Computed values

| crystal | theory | density [g/cm³] | number density [atoms/nm³] |
|---|---|---|---|
| a-Ga–Sb–Se (11 at.% Ga, 21 at.% Sb and 68 at.% Se) | a learned potential | 4.970 | 34.426 |